Calculated properties

amorphous In-Ga-Zn oxide (In:Ga:Zn = 2:1:1), In atom (bonded to 5 O; to 6 O without the defect; 2.42 Å from the defect) at an O vacancy (charge +2; the missing O was bonded to 3 In and 1 Zn; nearest metals In at 2.2 Å, In at 2.2 Å, In at 2.4 Å, Zn at 2.9 Å and In at 3.6 Å)
functional: HSE06 on r2SCAN geometries
remark: such values missed their lab check, which had only other elements; a learned potential made the glass; includes a lasting rearrangement of the glass
quadrupole coupling constant C_Q of ¹¹⁵In: 340 MHz

amorphous indium-zinc oxide (1:5 In:Zn), In atom (bonded to 5 O; 3.81 Å from the defect) at an O vacancy holding two H (charge 0; as two H on metals; the missing O was bonded to 3 In; nearest metals In at 2.0 Å, In at 2.3 Å, In at 2.8 Å, Zn at 3.5 Å and Zn at 3.6 Å)
functional: r²SCAN
remark: such values missed their lab check, which had only other elements; a learned potential made the glass
quadrupole coupling constant C_Q of ¹¹⁵In: -120 MHz
electric-field-gradient (EFG) asymmetry η: 0.56

low-density amorphous structure of InGaZnO4 at 5.24 grams per cubic centimetre, In atom (bonded to 5 O at 2.06 to 2.15 Å), quenched sample no. 1, free of defects
functional: r2SCAN with semicore states
remark: such values missed their lab check, which had only other elements; a learned potential made the glass
quadrupole coupling constant C_Q of ¹¹⁵In: 243 MHz

In-Ga-Zn oxide (amorphous, 4:2:3 metal atomic ratio), In atom (bonded to 4 O at 2.03 to 2.11 Å), quenched sample no. 1, free of defects
functional: HSE06 on r2SCAN geometries
remark: such values missed their lab check, which had only other elements; a learned potential made the glass
quadrupole coupling constant C_Q of ¹¹⁵In: 386 MHz